Compound  Theory  Remark  Phonon-limited resistivity at 295 K (along a) [μΩ cm]  Phonon-limited resistivity at 295 K (along c) [μΩ cm]  Phonon-limited resistivity at 295 K (from the conductivity's mean over directions) [μΩ cm]  Electron mean free path at 295 K, as ρλ over the phonon-limited resistivity [nm]
TiP-type hafnium phosphide  r²SCAN + Boltzmann transport with electron-phonon scattering  this method missed its lab check  23.6  41.3  27.5  9.17